First-principles data

We ran VASP (LAK) on AlInP2/SiGe (cation first, ε = −1% in SiGe) (remark: positive if it keeps its carrier in the second material) and found that its VBO is 1.10 eV and its conduction band edge offset is 0.0620 eV.

When tetragonal Y3Pd13Sb2 (P4/mmm) is calculated with r²SCAN, the net magnetic moment μ is 0.00 μB per atom.

When rhombohedral CaAc3H11 (R3m) is calculated with r²SCAN, the cell volume per atom is 13.1 Å³ per atom.

We ran r2SCAN+rVV10 on tetragonal BaZnBiSb(103) (I4/mmm) and found that its surface energy is 0.60 J m-2.

When Pt6Bi2P (I4/mmm) is calculated with PBE, the cell volume per atom is 18.5 Å³ per atom.

We ran HSE06 on hexagonal Li2RaBaH6 (P63/mmc) and found that its computed bandgap energy is 3.75 eV.

We ran r²SCAN on orthorhombic LiPN2(010) (Pna21) and found that its VBM depth below vacuum is 6.34 eV.

We ran HSE06 on orthorhombic La2AsO2 (Cmce) and found that its computed bandgap energy is 1.42 eV.

When threefold vacancy in HfO2 at Δμ(O) = −2.6 eV is calculated with our DFT code (r2SCAN, Freysoldt), the E_rel (first electron) is 1.11 eV, the optical trap depth of the first electron is 2.95 eV and the E_binding is 0.000 eV.

We ran HSE06 trap levels in a multiphonon trap-assisted tunnelling and Tsu-Esaki device model on the F–Y pair (3-fold coordinated F) in 2-nm-thick HfO2 on top of 1.17-nm-thick SiO2 and found that its common logarithm of the gate leakage in amperes per square centimeter is -2.41.

When ZrO2: monoclinic ZrO2 with 3 C and 1 H added, and 2 O removed, in charge state +1, structure 2e10ae is calculated with our DFT code (PBEsol), the ΔE vs. initial structure is -5.01 eV.

We ran r2SCAN+D4 on orthorhombic Ag2ZnBr4 (Fddd) and found that its formation energy from the elements is -0.66 eV atom⁻¹.

We ran our DFT code (PBEsol) on model 24084d of the silicon (001) surface with 2 extra Cl and 1 extra O and found that its ΔE vs. initial structure is -0.68 eV.

When tetragonal Cu2Ge5Te4Se8 (I-4) is calculated with r²SCAN, the net magnetic moment μ is 0.00 μB per atom.

When tetragonal CaNi4Cu2 (P42/mnm) is calculated with r²SCAN, the formation energy from the elements is 0.02 eV atom⁻¹.

We ran VASP (PBEsol with hybrid band edges) on Na-doped SnS (10^20.15 cm⁻³) grown at 400 °C with an anion share of 0.9 and found that its log₁₀(p/cm⁻³) is 20.15, its acceptor ionization energy is 0.00140 eV, its log₁₀ of the solubility C_sol in cm⁻³ is 19.97 and its solute supersaturation Δμ is 0.0659 eV.

When orthorhombic MgInAlO4 (Imma) is calculated with r2SCAN+U, scaled to measurement, the Mn⁴⁺ R-line energy (r²SCAN+U) is 1.88 eV.

We ran r²SCAN on trigonal Ti4As5 (P-3m1) and found that its electronic DOS g(E_F) is 0.442 per eV per atom.

When cubic lead fluoride(211) is calculated with r2SCAN+rVV10, the surface energy is 0.47 J m-2.

When tetragonal CsPt4P3(102) (P4/mmm) is calculated with r2SCAN+rVV10, the workfunction is 4.33 eV.

We ran PBE on Ag Σ5(310) with Cu and Y and found that its separation work is 1.81 J m-2, its E_seg is -0.719 eV per solute, its segregation energy of the most weakly bound segregant is -0.244 eV and its GB excess volume is 1.66 Å.

When triclinic HgSbO3 (P-1) is calculated with r²SCAN, the formation energy from the elements is -1.07 eV atom⁻¹.

When tetragonal ordered Hg0.5Zn0.5O (P42/mmc) is calculated with r2SCAN+rVV10, the cell volume per atom is 16.0 Å³ per atom.

When orthorhombic lutetium(III) telluride (Fddd) is calculated with r2SCAN+rVV10, the cell volume per atom is 32.5 Å³ per atom.